{"compound": "Ag4TiTe4", "space_group": "No. 215", "method": "r2SCAN+rVV10", "volume [Å³ per atom]": 29}